MgCd4Se5 (I-4m2), +1% strain applied along the [110] axis | vdW-DF-cx | energy relative to the unstrained cell: 0.189 meV/atom | uniaxial stress, positive in tension: 0.219 GPa
ZrTiO4 (Cmmm), +4.5% shear strain between [100] and [010] | AM05+U | energy relative to the unstrained cell: 3.133 meV/atom | shear stress: 1.922 GPa
fluorite-type CoSi2 (Fm-3m), -0.5% uniaxial strain along [111] | PET-OMAD-S (machine-learned potential) | energy relative to the unstrained cell: 0.314 meV/atom | uniaxial stress, positive in tension: -1.465 GPa
Co5PdNi (Cm), (001) in-plane biaxial strain of -2% | EAM (force field) | energy relative to the unstrained cell: 5.469 meV/atom | mean in-plane stress, positive in tension: -3.898 GPa
Na2MnZnSb2 (P-4m2), (001) in-plane biaxial strain of +1% | SevenNet-0 (machine-learned potential) | energy relative to the unstrained cell: 0.569 meV/atom | mean in-plane stress, positive in tension: 0.357 GPa
Fe2Co3Ag3 (P4mm), +2.4% strain applied along the [100] axis | SevenNet-0 (machine-learned potential) | energy relative to the unstrained cell: 1.478 meV/atom | uniaxial stress, positive in tension: 1.468 GPa
SiGe (R3m), (11-20) in-plane biaxial strain of -3% | Tersoff (force field) | energy relative to the unstrained cell: 23.89 meV/atom | mean in-plane stress, positive in tension: -6.258 GPa
SnSSe (R3m), +0.8% uniaxial strain along [1-100] | DFT-PBEsol | energy relative to the unstrained cell: 0.294 meV/atom | uniaxial stress, positive in tension: 0.504 GPa